{"formula": "BiSbV2O8", "sg": "I-4, tetragonal", "xc": "hybrid DFT (HSE06)", "volume per atom [Å3/atom]": 12.3}
{"formula": "lithium tetraselenophosphate (Li3PSe4)", "sg": "Pmn21, orthorhombic", "xc": "DFT-PBEsol", "volume per atom [Å3/atom]": 22.6}
{"formula": "Rb2Sc2Bi2Se (rubidium scandium bismuth selenide)", "sg": "I4/mmm, tetragonal", "case": "neutral Sc_Bi, 35-atom simulation cell", "xc": "DFT-PBEsol", "remark": "doubtful: the average over energy may be far from the value at the Fermi level itself, and can even change the other way", "density of states within about 0.4 eV of the Fermi energy [states/eV per atom]": 0.413}
{"formula": "TaCo intermetallic", "sg": "P21/m, monoclinic", "xc": "DFT (r2SCAN)", "volume per atom [Å3/atom]": 14.1}
{"formula": "ordered Mg0.25Hg0.5Zn0.25Te", "sg": "R3m, rhombohedral", "xc": "HLE16", "m_h* (harmonic average over directions) [m_e]": 0.204}
{"formula": "Cu2FeAlO4 (copper iron aluminum oxide)", "sg": "P-3m1, trigonal", "case": "(11-20)-oriented surface, film 5.6 angstroms in thickness", "xc": "DFT (r2SCAN)", "electron affinity [eV]": 4.32}
{"formula": "ScAuIn", "sg": "P-62m", "xc": "DFT-PBEsol", "volume per atom [Å3/atom]": 19.9}
{"formula": "CoNiAl6", "sg": "R3m", "case": "(11-20) surface, 5.5 Å film", "xc": "MACE-MPA-0 (machine-learned potential)", "surface formation energy [J m-2]": 1.16}
{"formula": "NaRhS2", "sg": "P-3m1", "case": "(11-20) surface, 10.8 Å film", "xc": "hybrid DFT (HSE06)", "mean nearest-neighbour distance [Å]": 2.432, "slab thickness between the outermost nuclei [Å]": 9.085, "shortest interatomic contact [Å]": 2.235}
{"formula": "Ba2Y2Te3SeH2", "sg": "Fmmm, orthorhombic", "xc": "PET-OMAD-S (machine-learned potential)", "transverse sound velocity v_t of the polycrystalline aggregate [km s⁻¹]": 2.218, "θ_D from elastic constants [K]": 238.5}
{"formula": "Mg2Ir5CuB2 (magnesium iridium copper boride)", "sg": "P4/mbm, tetragonal", "case": "Pt_Ir (4-fold site), 1 in every 20 substituted", "xc": "hybrid DFT (HSE06)", "remark": "doubtful", "density of states within about 0.4 eV of the Fermi energy [states/eV per atom]": 0.256}
{"formula": "MgLu2TiO6", "sg": "R-3", "case": "(11-20) surface, 8.1 Å film", "xc": "DFT-PBEsol", "surface formation energy [J m-2]": 1.14}
{"formula": "BaSbSe2F", "sg": "P21/c", "xc": "HSE12+SOC", "remark": "doubtful: differences from other cells or methods may come from unequal k-meshes, smearings or other settings", "m_h* (harmonic average over directions) [m_e]": 1.651}
{"formula": "Cr2Co intermetallic", "sg": "I4/mmm, tetragonal", "xc": "DFT-PBEsol", "lowest zone-centre optic mode frequency (negative when imaginary) [cm^-1]": 165.3}
{"formula": "HfZr4C2N3", "sg": "I4mm, tetragonal", "xc": "DFT (r2SCAN)", "a [Å]": 3.267, "unit cell dimension c [Å]": 23.16}
{"formula": "Nb3TiC2Sn2", "sg": "P3m1, trigonal", "xc": "MS-B86bl", "density of states within about 0.4 eV of the Fermi energy [states/eV per atom]": 0.511}
{"formula": "Cu2VS4 (copper vanadium sulfide)", "case": "Cl_S in a sheet, 1 in every 16 substituted", "xc": "vdW-DF-cx", "remark": "doubtful", "workfunction [eV]": 5.83}
{"formula": "Y3CuZn2", "sg": "P4/mmm", "case": "(101) surface, 6.6 Å film", "xc": "r²SCAN+D3(BJ)-ATM", "density of states within about 0.2 eV of the Fermi energy [states/eV per atom]": 0.996}
{"formula": "ordered In0.4Al0.2Ga0.4As0.8Sb0.2", "sg": "Cm, monoclinic", "xc": "DFT-PBEsol", "enthalpy of mixing ΔH_mix from the Imm2 end members In2Ga3As4Sb and In2Al3As4Sb [meV/atom]": -1.824}
{"formula": "Mo2N3 (molybdenum nitride)", "sg": "Cm, monoclinic", "xc": "DFT (r2SCAN)", "a [Å]": 4.990, "unit cell dimension b [Å]": 8.587, "unit cell dimension c [Å]": 5.315, "density [g/cc]": 7.193, "mean nearest-neighbour distance [Å]": 2.036, "conventional unit-cell parameter β [deg]": 108.4}
{"formula": "TiMo4S8Se2", "case": "Re substituting for Mo (site 2 of 4) in a sheet, 1 in 8", "xc": "hybrid DFT (HSE06)", "remark": "doubtful", "net spin magnetic moment per cell [Bohr magnetons]": 0.001, "largest on-site spin moment [Bohr magnetons]": 0.000}
{"formula": "NbRh intermetallic", "sg": "Pmma, orthorhombic", "case": "Ti_Nb (site 2 of 2), 1 in every 12 substituted", "xc": "SCAN+rVV10", "remark": "doubtful: it includes the strain energy of another functional's geometry", "substitution energy [eV]": -0.84}
{"formula": "WIr5Al4 intermetallic", "sg": "P4/mmm, tetragonal", "case": "(110)-oriented surface, film 8.2 angstroms in thickness", "xc": "DFT-PBEsol", "surface formation energy [J m-2]": 2.57}
{"formula": "two-layer pseudowollastonite (calcium metasilicate)", "case": "Au_Si (site 2 of 2), 1 in every 6 substituted", "xc": "DFT (r2SCAN)", "net spin magnetic moment per cell [Bohr magnetons]": 1, "largest on-site spin moment [Bohr magnetons]": 0.344}